According to MACE-MPA-0 (machine-learned potential), Ti$_{3}$Mo$_{3}$Al$_{2}$ (Pmm2) has a softest optical mode frequency at q = 0 (negative if unstable) of 129.5 cm-1.
According to r2SCAN+rVV10, MoPtSe$_{4}$ (P$\bar{6}$m2) has a softest optical mode frequency at q = 0 (negative if unstable) of 21.28 cm-1.
At the HSE06+D3(BJ) level, Nb2O5 (Pmmn) shows a softest optical mode frequency at q = 0 (negative if unstable) of 37.09 cm-1.
According to DFT-r2SCAN, LaNiSn (P63/mmc) (remark: doubtful: it relaxed to a cell whose proportions differ from the given one's by over 8%) has a softest optical mode frequency at q = 0 (negative if unstable) of 51.26 cm-1.
According to DFT-r2SCAN, SiO2 (C2) (-0.8% biaxial strain in the (010) plane) has a softest optical mode frequency at q = 0 (negative if unstable) of 37.61 cm-1.
According to rev-vdW-DF2, SiC (Cmmm) (pressure: 6 GPa) has a softest optical mode frequency at q = 0 (negative if unstable) of 231.3 cm-1.
According to DFT-PBEsol, hexagonal Li3P (P63/mmc) (at 12 GPa) has a softest optical mode frequency at q = 0 (negative if unstable) of 137.3 cm-1.
According to DFT-HSE06, CsKH$_{2}$I$_{4}$ (I422) (pressure: 0.5 GPa) has a softest optical mode frequency at q = 0 (negative if unstable) of 19.92 cm-1.
According to PET-OMat-S (machine-learned potential), CaO (P6$_{3}$/mmc) has a softest optical mode frequency at q = 0 (negative if unstable) of 172.5 cm-1.
At the GAM level, RbGaH$_{4}$ (F$\bar{4}$3m) (in the CsGaH$_{4}$ lattice) shows a softest optical mode frequency at q = 0 (negative if unstable) of -209.6 cm-1, a relative permittivity ε$_{r}$ (electronic contribution, averaged over directions) of 2.358, a long-wavelength refractive index n$_{∞}$ averaged over polarisation directions of 1.536 and a Δn (n$_{e}$ − n$_{o}$) of 0.000.
According to rVV10, Ti$_{3}$Se$_{4}$Te$_{2}$ (P3m1) has a softest optical mode frequency at q = 0 (negative if unstable) of 21.39 cm-1.
According to DFT-HSE06, Ti$_{2}$N (P$\bar{3}$m1) has a softest optical mode frequency at q = 0 (negative if unstable) of 206.0 cm-1.
At the DFT-r2SCAN level, Sr2BiH2 (I4/mmm) (on the lattice of Sr2BiF2) shows a softest optical mode frequency at q = 0 (negative if unstable) of 74.48 cm-1.
At the HSE12 level, HfRh$_{2}$Co (P4/mmm) shows a softest optical mode frequency at q = 0 (negative if unstable) of 139.2 cm-1.
According to PET-OMat-S (machine-learned potential), Ti$_{5}$VNiPd (Pmm2) ((100) in-plane biaxial strain of +1.5%) has a softest optical mode frequency at q = 0 (negative if unstable) of 129.8 cm-1.
According to MACE-MPA-0 (machine-learned potential), MgNiO$_{2}$ (I4$_{1}$/amd) (biaxially strained by +2% in the (001) plane, cell otherwise fixed) (remark: not the ground state) has a softest optical mode frequency at q = 0 (negative if unstable) of 169.8 cm-1.
According to DFT-PBEsol, Zr$_{2}$Sn (I4/mmm) has a softest optical mode frequency at q = 0 (negative if unstable) of 158.8 cm-1.
According to DFT-PBEsol, NiAg$_{2}$Cu$_{3}$ (P2/m) has a softest optical mode frequency at q = 0 (negative if unstable) of 61.10 cm-1.
At the DFT-HSE06 level, Te (R$\bar{3}$) (pressure: 1 GPa) shows a softest optical mode frequency at q = 0 (negative if unstable) of 64.61 cm-1.
According to DFT-r2SCAN, La6Cu3Ni (Amm2) (+1% uniaxial strain along [010], other dimensions held) has a softest optical mode frequency at q = 0 (negative if unstable) of -34.14 cm-1.
At the DFT-HSE06 level, PbB2GeO6 (R-3) (on the lattice of CaB2GeO6) shows a softest optical mode frequency at q = 0 (negative if unstable) of 111.4 cm-1.
According to DFT-PBEsol, TlCdRhI$_{6}$ (P312) has a softest optical mode frequency at q = 0 (negative if unstable) of 10.38 cm-1.
According to DFT-HSE06, Mg$_{3}$Sc$_{3}$Zn$_{2}$Al (P$\bar{6}$2m) has a softest optical mode frequency at q = 0 (negative if unstable) of 96.26 cm-1.
At the DFT-r2SCAN level, Pb$_{2}$ZrTiO$_{6}$ (Cm) ((010) in-plane biaxial strain of -4.5%) shows a softest optical mode frequency at q = 0 (negative if unstable) of 19.47 cm-1.
According to DFT-HSE06, Cd$_{2}$Zn (C2/m) (in the Au$_{2}$Zn lattice) has a softest optical mode frequency at q = 0 (negative if unstable) of 103.2 cm-1.
At the SevenNet-l3i5 (machine-learned potential) level, Y$_{2}$PtO$_{2}$ (I4/mmm) shows a softest optical mode frequency at q = 0 (negative if unstable) of 32.08 cm-1.
According to DFT-r2SCAN, Ge$_{2}$HfO$_{4}$ (P4$_{2}$/mbc) has a softest optical mode frequency at q = 0 (negative if unstable) of 58.89 cm-1, a relative permittivity ε$_{r}$ (electronic contribution, averaged over directions) of 4.557, a long-wavelength refractive index n$_{∞}$ averaged over polarisation directions of 2.135 and a Δn (n$_{e}$ − n$_{o}$) of 0.097.
At the HSE03 level, K$_{3}$ZnF$_{6}$ (P$\bar{1}$) shows a softest optical mode frequency at q = 0 (negative if unstable) of 41.59 cm-1.
According to DFT-r2SCAN, In$_{5}$N$_{2}$P$_{2}$As (Imm2) has a softest optical mode frequency at q = 0 (negative if unstable) of 45.37 cm-1.
According to DFT-PBEsol, ordered Ge$_{0.75}$Sn$_{0.25}$O$_{2}$ (Pmmm) has a softest optical mode frequency at q = 0 (negative if unstable) of 105.8 cm-1, a κ$_{l}$,avg (300 K) of 22.01 W/(m·K) and an isotopically pure lattice thermal conductivity κ$_{pure}$ at room temperature, averaged over x, y and z of 22.78 W/(m·K).
According to DFT-PBEsol, KF$_{2}$H (P6$_{3}$/mmc) has a softest optical mode frequency at q = 0 (negative if unstable) of 34.27 cm-1, a relative permittivity ε$_{r}$ (electronic contribution, averaged over directions) of 1.719, a long-wavelength refractive index n$_{∞}$ averaged over polarisation directions of 1.311 and a Δn (n$_{e}$ − n$_{o}$) of 0.047. As measured, KF2H (I4/mcm) has a refractive index of 1.354 (single crystal, at 589 nm, in the basal plane).
At the DFT-PBEsol level, MoAl (P6$_{3}$/mmc) shows a softest optical mode frequency at q = 0 (negative if unstable) of 99.89 cm-1.